Calculated properties

At the HSE12s level, Ca substituting for Y in Y2Rh3Ge in R-3m (1 in 8) shows a D(E) averaged from about 0.4 eV below to about 0.4 eV above E_F of 0.410 states/eV per atom.
According to HSE, a neutral phosphorus vacancy defect (site 1 of 5) in In2Al6P5As3 in P3m1 (calculated in a cell of 48 atoms) has a computed widest gap in the density of states around E_F of 0.298 eV, a computed HOMO-LUMO energy gap ΔE_HL of 0.000 eV and a max. atomic spin moment m_s of 0.073 μB.
According to r²SCAN, ordered Hf0.5Ti1.5Cu in P4mm has a lattice constant a of 3.002 Å, a c lattice constant of 10.67 Å, a density of 7.759 g/cm³, an average nearest-neighbor distance of 2.704 Å and a shortest interatomic distance d_min of 2.647 Å.
According to DFT-LDA, cobalt replacing nickel in epsilon-FeSi-type NiSi (doped with 25% cobalt) has a D(E) averaged from about 0.4 eV below to about 0.4 eV above E_F of 0.303 states/eV per atom.
At the WC level, scandium replacing calcium in Ca2NbNi3As4 in C222 (sublattice concentration 1/6) (remark: doubtful: it includes the strain energy of another functional's geometry) shows an energy of substitution of 0.4 eV.
At the BLYP level, K2PbSnAs2 in P3m1 shows an electron band mass of 0.80 m_0.
According to r²SCAN, the Cs6AlSb3(010) surface in P21/m (6.4 Å slab) has an ionization potential of 1.7 eV.
According to r²SCAN, carbon replacing nitrogen (site 4 of 4) in ordered Ga0.75Al0.25N in R3m (sublattice concentration 1/16) has a lattice constant a of 3.167 Å, a c lattice constant of 31.09 Å, a mean dopant-site bond length (CN = 4) of 1.966 Å and a relative change in mean atomic volume of 1.033 %.
At the HSE level, NaSr3TaO6 in R-3c shows a computed widest gap in the density of states around E_F of 5.469 eV and a computed HOMO-LUMO energy gap ΔE_HL of 5.469 eV.
According to TASK, ScHf2Co4Si4 in C2/m has a D(E) averaged from about 0.4 eV below to about 0.4 eV above E_F of 0.560 states/eV per atom.
At the r²SCAN level, a neutral Se-on-Te antisite (site 1 of 2) in Pb6SSe3Te2 in P4mm (24-atom cell, from the pure elements) shows an E_form of -0.4 eV.
At the r²SCAN level, the Ca2BiF(100) surface in P4/nmm (11.6 Å slab) shows an ionization potential of 3.1 eV.
At the PET-OMat-S (machine-learned potential) level, Ti3Mo2Pt in P4/mmm shows a bulk modulus of 175 GPa.
At the r2SCAN+D3(BJ) level, U2SO3Cl4 in R3m shows a formation energy of -2.2 eV/atom.
According to r²SCAN, W substituting for In in chalcopyrite AgInS2 in I-42d (1 in 8) has a lattice constant a of 5.863 Å, a c lattice constant of 11.34 Å, a mean dopant-site bond length (CN = 4) of 2.301 Å and a relative change in mean atomic volume of -0.921 %.
According to GGA-PBEsol, aluminum replacing gallium in BiGaTeO6 in P312 (sublattice concentration 1/6) has an energy of substitution of -2.9 eV.